Computed values

the reaction Ru(acac)2* + O* → Ru(acac)* + CH3C(O)2CHC(CH3)O* on Ru(10-15) (acac: acetylacetonate) was studied in harmonic transition-state theory on rev-vdW-DF2 (remark: this method missed its lab check on barriers; a much lower path may exist), where its log10(k_f/s⁻¹) at 200 °C, per site at unit coverages equals -12.8, its log10(k_f/s⁻¹) at 300 °C, per site at unit coverages equals -8.4, its log10(k_f/s⁻¹) at 400 °C, per site at unit coverages equals -5.3 and its log10 of the backward rate constant in site⁻¹ s⁻¹ at 300 °C and unit coverages equals -3.9.
the surface reaction CH₂CH_ads → CH₂C_ads + H_ads on NiSi(111), Ni/Si termination was studied in harmonic transition-state theory on optB88-vdW//rev-vdW-DF2 (remark: the same calculation in rev-vdW-DF2 missed its lab check on barriers), where its log10 k_fwd (s⁻¹) at 200 °C equals -6.8, its log10 k_fwd (s⁻¹) at 300 °C equals -3.3, its log10 k_fwd (s⁻¹) at 400 °C equals -0.8 and its log10 of the backward rate constant in site⁻¹ s⁻¹ at 300 °C and unit coverages equals -0.5.